Calculated properties

## Cl3Li6N [P-3m1]
DFT-PBEsol results
elastic constant C13: 16.97 GPa
elastic constant C33: 71.94 GPa
elastic constant C44: 24.81 GPa
Poisson's ratio (Hill average): 0.212
longitudinal speed of sound in a polycrystal: 6.251 km/s
transverse speed of sound in a polycrystal: 3.777 km/s

## S2Se3Sn3Te [P1]
DFT (LDA) results
remark: doubtful
mean electron mass: 0.31 m_e

## GeO6Sn2Sr [Imm2]
hybrid DFT (HSE06) results
computed band gap: 2.02 eV

## Al2NP [Pmn21], under an applied pressure of 3 GPa
DFT (r2SCAN) results
remark: without LO-TO splitting
top optical phonon: 656 cm-1